{"compound": "OH-terminated amorphous SiO2 (4.1 OH nm⁻²)", "system": "reaction O-H* + AlCl3 → O-AlCl2* + HCl at a full inhibitor layer of (dimethylamino)trimethylsilane (bound by SiMe3(NMe2) + H* → SiC3H9* + C2H7N; 2.8 per nm²), 1.45 nm² supercell", "method": "optB88-vdW//r²SCAN+rVV10", "remark": "not checked against measurements; one patch of a glass that a learned potential made; the slab has a lower form", "transition-state energy relative to the separated reactants [eV]": 0.39, "activation energy from the adsorbed state [eV]": 1.27, "change in transition-state energy due to the inhibitor (inhibited − uninhibited, most favorable site on each) [eV]": 1.47, "overall reaction energy, separated reactants to separated products [eV]": -0.51}
{"compound": "clean Ru(0001) surface", "system": "reaction [C5H6O2]H* + Hf(OtBu)4 → [C5H6O2]Hf(OtBu)3* + tBuOH (Hf(OtBu)4 = tetrakis(tert-butoxo)hafnium) at a full inhibitor layer of acetylacetone (enol) (bound by Hacac → C5H7O2* + ½ H2; 2.5 per nm²), 1.57 nm² supercell", "method": "optB88-vdW//r²SCAN+rVV10", "remark": "not checked against measurements", "transition-state energy relative to the separated reactants [eV]": -0.47, "activation energy from the adsorbed state [eV]": 1.02, "E(adsorbed products) − E(separated reactants) [eV]": -1.01, "overall reaction energy, separated reactants to separated products [eV]": 0.05}